Simulation summary

With mBJ, we obtain for ZrHf2O6 (space group No. 21) (remark: doubtful) a hole mass (harmonic mean over directions) of 2.906 m_e.

With PBE, we obtain for In4Ga2P3As3 (space group No. 8) a hole mass (harmonic mean over directions) of 0.090 m_e.

Calculations on PbZrO2Se (space group No. 123) (under an applied pressure of 15 GPa) with r2SCAN (remark: doubtful: the cell may not be fully relaxed) yield a hole mass (harmonic mean over directions) of 0.161 m_e.

With PBEsol+D3, we obtain for ordered InSe0.75S0.25 (space group No. 187) a hole mass (harmonic mean over directions) of 0.147 m_e.